Simulation summary

rVV10 gives ZrPt₂S₆ (space group C2/m, #12) a cell volume per atom of 21 Å³ per atom. r²SCAN gives HfZr5Al6 (space group C2/m) (middle pair) a closest separation of the Hf atom pair of 4.134 Å. OFR2 predicts that NbWSe₂Te₂ (space group Cm, #8) (remark: doubtful: it includes the strain energy of another functional's geometry) has a formation energy of -0.5 eV per atom. r2SCAN+D3(BJ) predicts that InGa₅TeSeS₄ (space group Cm, #8) has a volumetric mass density of 4.510 g/cc, an average nearest-neighbor distance ⟨dNN⟩ of 2.381 Å, a cell parameter a of 16.39 Å, a b-axis lattice constant of 3.745 Å, a c of 11.86 Å and a conventional-cell β of 126.2 degrees.